First-principles data

orthorhombic P₅W₂ (Pnma), non-spin-polarized; r2SCAN+rVV10; mass per unit volume: 8.31 g/cm^3; atomization energy per atom: 5.19 eV per atom; D(EF): 0.372 per eV per atom
trigonal GaMn₂Si (P312); DFT-r2SCAN; highest magnetic moment on any atom: 3.72 Bohr magnetons; saturation magnetisation μ_0M_s: 0.99 T; spin polarization ratio at the Fermi energy (absolute value): 21 %; energy advantage of parallel spin alignment over the best alternative arrangement: -24 meV per magnetic atom